At the HSE06 level, a W substitutional on Mg in rutile magnesium fluoride shows a zero-phonon line for electron capture in charge state +2 of 5.70 eV, an E_rel (e⁻ capture at q = +2) of 1.63 eV, a mean phonon energy of the q → q − 1 electron-capture transition with q = +2 of 74 meV, a Huang–Rhys factor S (lower bound, electron capture, q = +2) of 22.0, a classical barrier for nonradiative electron capture in the +2 charge state of 2.54 eV and a peak photon energy emitted if electron capture by the +2 charge state is radiative of 4.07 eV.

According to LDA, polar orthorhombic ZrO2 (space group 29) with cation-site Y at 6.25% and compensating O vacancies on 1.56% of the O sublattice ((001)-oriented film at -3% epitaxial strain, biaxial, one Zr30Y2O63 special quasirandom structure, uniform switching in which polar layers become spacers and vice versa) (remark: not checked against measurements) has a ΔE_sw (switching barrier) of 30.5 meV per formula unit, a ΔE(reversed − initial), same dopant site occupancy of 24.6 meV per formula unit and a switched charge density along c divided by two (P_s) of 55.8 μC cm⁻².

At the HSE06 ΔSCF on r2SCAN geometries level, an In atom (neighbours O at 2.12, 2.15, 2.15 and 2.26 Å; H at 1.79 Å; nearest metal Ga at 3.08 Å; 1.79 Å from the defect) at an O vacancy holding one H (charge +1; as H on metal; the missing O was bonded to 4 In; nearest metals In at 2.0 Å, In at 2.3 Å, In at 2.6 Å, In at 2.6 Å and In at 3.5 Å) in a-InGaZnO (In:Ga:Zn = 4:1:1) (remark: not checked against measurements; a learned potential made the glass; without the cell's charged background, about 0.2 eV higher per unit of positive charge) shows an In 3d binding energy relative to the average for indium in the defect-free film of 0.08 eV.

According to optB88-vdW on rev-vdW-DF2 geometries, an ordered monolayer of the phosphonic acid C10H6F17O3P (R-PO(OH)2 → RPO3H* + ½ H2, R = 1H,1H,2H,2H-perfluorodecyl) on unmodified copper (100) (2.63 molecules/nm², 1 per cell) (remark: not checked against measurements; noisy by about 0.05 eV) has a φ (uncoated substrate) of 4.83 eV.

According to HISS, the Sn-Si pair (Sn(Si)–Si(i)) in diamond cubic silicon [#227] (N↑ − N↓ equivalent to 0 μB at q = +2 and 1 μB at q = +1) (remark: one charge is never the lowest (negative U); such values missed their lab check) has a Franck–Condon energy E_FC in final charge state +2, from the ground-state geometry of initial charge state +1 of 0.36 eV, a Huang-Rhys parameter for charge state +2, from the relaxed geometry of charge state +1 of 18, an effective vibrational quantum ħΩ at charge +2 along the generalized coordinate Q between charge states +2 and +1 of 20 meV, a Franck–Condon energy E_FC in final charge state +1, from the ground-state geometry of initial charge state +2 of 0.19 eV, a Huang-Rhys parameter for charge state +1, from the relaxed geometry of charge state +2 of 9.5 and an effective vibrational quantum ħΩ at charge +1 along the generalized coordinate Q between charge states +2 and +1 of 20 meV.

According to r2SCAN-D4//ωB97X-D3(BJ), the gas-phase ion-pair formation e⁻ + ZnCl2(NMe3) → ZnCl2⁻ + NMe3⁺ + e⁻ (remark: not checked against measurements) has a thermochemical reaction threshold ΔE(0 K) of 7.35 eV.

According to r2SCAN-D4//PBE0-D3(BJ), the gas-phase reaction Te(OiPr)2 + H2O → Te(OH)(OiPr) + iPrOH (remark: not checked against measurements; the barrier from the reactants' complex may be much higher) has an apparent enthalpy barrier of the single step at 298 K, relative to infinitely separated reactants of 43.7 kJ/mol.

At the r2SCAN+rVV10 level, wurtzite GaN with 41.7% Sc on the cation sublattice ((0001) film, in-plane biaxial strain -1%, a single quasi-random Ga28Sc20N48 configuration) (remark: this method missed its lab check) shows an optical dielectric constant normal to the c-axis of 5.79 and an ε_∞,∥ of 5.98.

At the PBEsol level, layered hexagonal (held flat) AlN with Zn on 16.7% of the cation sites and Zr on 16.7% of the cation sites (stress-free, one quasi-random Al32Zn8Zr8N48 cell) (remark: not checked against measurements) shows a unit-cell dimension a of 3.395 angstrom and a c-axis lattice parameter of 4.353 angstrom.

At the a mean-field microkinetic model on r2SCAN+rVV10//rev-vdW-DF2 (worse than guessing on published processes) level, thermal ALD of Ir on Ir(211) from IrF6, then Si2H6 (doses: 10 Pa for 2 s then 100 Pa for 10 s, with 5 s purges) (remark: this model missed its lab check; every site acts as a step edge in the model; some by-products' volatility is assumed) shows an upper temperature limit of the ALD window (scanned from 50 to 400 °C) of 375 °C.

At the transition-state theory on optB88-vdW//r2SCAN+rVV10 level, (cyclopentadienyl)tris(dimethylamido)hafnium adsorbed on a full inhibitor layer of octylphosphonic acid (bound by OctPO3H2 → PC8H18O3* + ½ H2; 5.4 per nm²) on bare W(110) slab (1.48 nm² surface unit cell, gas-phase pressure of 10 Pa) (remark: not checked against measurements; with estimated vibrations) shows a log10 of the fractional coverage of physisorbed or chemisorbed intact molecules in equilibrium with the gas at 250 °C, not counting reactions of -8.2.

At the optB88-vdW//rev-vdW-DF2 level, Rh(CH2CHCH2)(CO)2* → Rh(CO)2* + CH2CHCH2* on Rh(211) (remark: this method puts whole depositions too far uphill) shows a reaction energy for separately adsorbed reactants and products of -0.42 eV.

At the PBE0-D3(BJ)//ωB97X-D3(BJ) level, the SH⁻ + MgCl fragmentation channel in DEA to gaseous MgCl(SH) (remark: not checked against measurements) shows a thermochemical reaction threshold ΔE(0 K) of 1.23 eV.

According to r2SCAN with HSE06 band edges, a C substitutional on Al in 2H-aluminum nitride (remark: such peaks were too low in GaN; this method missed its lab check on levels) has a luminescence peak if a centre of charge 0 captures a hole radiatively of 2.60 eV.

According to ωB97M-V/C-PCM//B3LYP-D4, the aqueous cleavage of the Si-N bond of Si(OSi(OH)3)(OH)2-NHSiH3 (a cluster model of nitride with silica on it) by HF2⁻ (3 additional explicit water molecules, 1 M etchant, associative pathway, not the lowest path found) (remark: this method missed its lab check; ωB97M-V's Si-N barriers are far below those from measured etch rates) has a Gibbs free energy of activation ΔG‡ at 25 °C for the greatest climb from the reactants or any previously reached minimum of 42.9 kJ/mol.

According to HSE06, Al at an interstitial site in zinc-blende gallium(III) phosphide [#216] (lowest-energy structure on the migration pathway) (remark: a rival form or path lies close; not checked against measurements) has a lowest principal value of the defect elastic dipole, q = +1, Fermi energy at the valence-band maximum (expansion positive) of 8.6 eV, a middle eigenvalue of the elastic dipole tensor, charge state +1, E_F at the valence band maximum (positive for lattice expansion) of 11.0 eV and a highest principal component of the elastic dipole tensor, P_max (charge state +1, Fermi level at the valence band maximum, positive for expansion of the host) of 11.0 eV.